Calculated properties

[DFT-r2SCAN] rutile tin dioxide, chromium-for-tin substitution, neutral charge state, spin magnetic moment 2 μ_B: Cr–O interatomic distance (2 closest O neighbours) = 1.94 angstrom, radial force constant k_r between Cr and each of its 2 nearest O neighbours = 2.1 eV/Å², distance from Cr to each of its 3rd to 6th closest O neighbors = 1.96 angstrom, radial force constant per pair for the 3rd to 6th shortest Cr–O distances = 3.7 eV/Å²